silicon carbodiimide nitride (Si₂CN₄) (Aea2, orthorhombic), Ce-on-C substitution (Ce_C) by DD-RSH-CAM (remark: this charge state isn't settled) => shortest Ce–N separation, defect charge +4 2.50 angstrom, Δr(Ce) from the lattice site, q = +4 2.24 angstrom, shortest Ce–N separation, defect charge +3 2.53 angstrom, Δr(Ce) from the lattice site, q = +3 2.12 angstrom, shortest Ce–N separation, defect charge +1 1.84 angstrom, Δr(Ce) from the lattice site, q = +1 1.68 angstrom